DFT results

Ca<sub>2</sub>PCl (space group R-3m) by r²SCAN+rVV10 with independent particles and HSE06's gap, at long wavelengths -> independent-particle birefringence Δn in the long-wavelength limit 0.050, static refractive index in the independent-particle approximation 2.28
Na<sub>14</sub>F<sub>13</sub> (space group Fm-3m) by r²SCAN with independent particles and HSE06's gap, at long wavelengths -> independent-particle birefringence Δn in the long-wavelength limit 0.000
Zn<sub>2</sub>CaN<sub>2</sub> (space group P-3m1) by r²SCAN+rVV10 with independent particles and HSE06's gap, at long wavelengths -> independent-particle birefringence Δn in the long-wavelength limit 0.073, static refractive index in the independent-particle approximation 2.49
Hf1 Sn1 Te4 (space group Cmc2$_{1}$) by r²SCAN+rVV10 with independent particles and r²SCAN+rVV10's gap, at long wavelengths -> independent-particle birefringence Δn in the long-wavelength limit 0.671, static refractive index in the independent-particle approximation 3.75
RaTeI (space group P2<sub>1</sub>/c) by r²SCAN+rVV10 with independent particles and HSE06's gap, at long wavelengths -> independent-particle birefringence Δn in the long-wavelength limit 0.776, static refractive index in the independent-particle approximation 2.67
SrSbO3 (space group P21/c) by r²SCAN with independent particles and HSE06's gap, at long wavelengths -> independent-particle birefringence Δn in the long-wavelength limit 0.019, static refractive index in the independent-particle approximation 2.25
SiICl (space group C2/m) by r²SCAN+rVV10 with independent particles and HSE06's gap, at long wavelengths -> independent-particle birefringence Δn in the long-wavelength limit 0.303, static refractive index in the independent-particle approximation 2.06
Ta<sub>3</sub>Ca<sub>2</sub>Sr<sub>2</sub>KS<sub>12</sub> (space group I-42d) by r²SCAN with independent particles and HSE06's gap, at long wavelengths -> independent-particle birefringence Δn in the long-wavelength limit 0.038, static refractive index in the independent-particle approximation 2.16
K2SnO2 (space group P212121) by r²SCAN+rVV10 with independent particles and HSE06's gap, at long wavelengths -> independent-particle birefringence Δn in the long-wavelength limit 0.080, static refractive index in the independent-particle approximation 1.91
cubic CdO<sub>2</sub> by r²SCAN with independent particles and HSE06's gap, at long wavelengths -> independent-particle birefringence Δn in the long-wavelength limit 0.000, static refractive index in the independent-particle approximation 1.90
AgMoO<sub>6</sub>As (space group Pnma) by r²SCAN with independent particles and HSE06's gap, at long wavelengths -> independent-particle birefringence Δn in the long-wavelength limit 0.189, static refractive index in the independent-particle approximation 2.05
Ba3CaMoO7 (space group P21/m) by r²SCAN with independent particles and HSE06's gap, at long wavelengths -> independent-particle birefringence Δn in the long-wavelength limit 0.026, static refractive index in the independent-particle approximation 2.10
CdBaSbH (space group P3m1) by r²SCAN with independent particles and r²SCAN's gap, at long wavelengths -> independent-particle birefringence Δn in the long-wavelength limit 0.435, static refractive index in the independent-particle approximation 3.19
Rb2Te (space group P63/mmc) by r²SCAN with independent particles and HSE06's gap, at long wavelengths -> independent-particle birefringence Δn in the long-wavelength limit 0.050, static refractive index in the independent-particle approximation 2.04
Ca2GeS4 (space group Pnma) by r²SCAN+rVV10 with independent particles and HSE06's gap, at long wavelengths -> independent-particle birefringence Δn in the long-wavelength limit 0.058, static refractive index in the independent-particle approximation 2.11
AsCl5 (space group Pmmn) by r²SCAN with independent particles and HSE06's gap, at long wavelengths -> independent-particle birefringence Δn in the long-wavelength limit 0.091, static refractive index in the independent-particle approximation 1.78
Na5MgSnSb (space group P-6m2) by r²SCAN+rVV10 with independent particles and r²SCAN+rVV10's gap, at long wavelengths -> independent-particle birefringence Δn in the long-wavelength limit 0.560, static refractive index in the independent-particle approximation 3.44
hexagonal Al<sub>2</sub>CaO<sub>4</sub> by r²SCAN with independent particles and G0W0's gap, at long wavelengths -> independent-particle birefringence Δn in the long-wavelength limit 0.009, static refractive index in the independent-particle approximation 1.59 [measured: Al2CaO4 (P21/c): size of the birefringence 0.02 (single crystal, at 589 nm), refractive index 1.643 (at 589 nm, single value)]
SnTi<sub>2</sub>BaO<sub>6</sub> (space group R3m) by r²SCAN with independent particles and HSE06's gap, at long wavelengths -> independent-particle birefringence Δn in the long-wavelength limit 0.170, static refractive index in the independent-particle approximation 2.38
CdSiSe3 (space group I-42d) by r²SCAN with independent particles and HSE06's gap, at long wavelengths -> independent-particle birefringence Δn in the long-wavelength limit 0.061, static refractive index in the independent-particle approximation 2.44
HfBa<sub>2</sub>S<sub>4</sub> (space group I4/mmm) by r²SCAN+rVV10 with independent particles and HSE06's gap, at long wavelengths -> independent-particle birefringence Δn in the long-wavelength limit 0.031, static refractive index in the independent-particle approximation 2.47
Ta<sub>2</sub>Li<sub>8</sub>O<sub>5</sub>F<sub>4</sub> (space group P2/m) by r²SCAN+rVV10 with independent particles and HSE06's gap, at long wavelengths -> independent-particle birefringence Δn in the long-wavelength limit 0.480, static refractive index in the independent-particle approximation 2.09
delafossite CuAlO2 (space group R-3m) by r²SCAN with independent particles and HSE06's gap, at long wavelengths -> independent-particle birefringence Δn in the long-wavelength limit 0.281, static refractive index in the independent-particle approximation 2.14
Sn<sub>2</sub>CsCl<sub>5</sub> (space group I4/mcm) by r²SCAN+rVV10 with independent particles and HSE06's gap, at long wavelengths -> independent-particle birefringence Δn in the long-wavelength limit 0.065, static refractive index in the independent-particle approximation 2.01